First-principles data

low-density non-crystalline InGaZnO4 (mass density 5.53 g/cm³), In atom (bonded to 6 O; 3.89 Å from the defect) at an O vacancy holding one H (charge -1; as H on metal; the missing O was bonded to 2 In and 1 Zn; nearest metals Zn at 1.7 Å, In at 1.7 Å, In at 2.3 Å, Zn at 3.2 Å and In at 3.3 Å) / LAK on r2SCAN geometries (remark: such values missed their lab check, which had only other elements; a learned potential made the glass; metals trap two of the electrons, and in HSE06 such forms are almost never as stable as charge +1; the sign means little, as η is near 1) / quadrupole coupling constant C_Q of ¹¹⁵In: 320 MHz